DFT results

an optimally tuned hybrid (PBE-based) run on RbPb4As3O12 (P6_3, No. 173) finished: optimally tuned short-range exact-exchange fraction = 25.3 %, spread of the Wannier function used for tuning = 3.67 Å²